Simulation summary

- YAg16Ga7B8S32 in I-4, #82: r2SCANh theoretical energy band gap 2.72 eV